Simulation summary

1. alpha-Al2O3 in R-3c, F on O's site next to N on O's site, charge +1, spin 1/2, about C1 symmetry: DD-PBE0 on HSE06 geometries integrated spin density summed over all Al sites 0.03 electrons, integrated spin density summed over all F sites 0.00 electrons, integrated spin density summed over all N sites 0.83 electrons, integrated spin density summed over all O sites 0.14 electrons
2. wurtzite aluminum nitride in P6_3mc, Ca_Al–Ga_Al center, q = +1, S = 1, approximate C1 symmetry: PBEsol on HSE06 geometries integrated spin density summed over all Al sites 0.03 electrons, integrated spin density summed over all Ca sites 0.09 electrons, integrated spin density summed over all Ga sites 0.00 electrons, integrated spin density summed over all N sites 1.88 electrons